Calculated properties

compound  symmetry  functional  result
ScTi2Ga2  P4/mbm  DFT (r2SCAN)  V$_{zz}$ at the Sc nucleus 1.15 ×10²¹ V/m²; EFG asymmetry parameter η at the Sc site 0.00; Sc quadrupolar coupling constant C$_Q$ (absolute value) 6.11 MHz; highest Sc NQR frequency 1.31 MHz; V$_{zz}$ at the Ti nucleus -2.75 ×10²¹ V/m²; EFG asymmetry parameter η at the Ti site 0.48
YbCa2SrSb2O  No. 107  hybrid DFT (HSE06)  calculated band gap E$_g$ 1.15 eV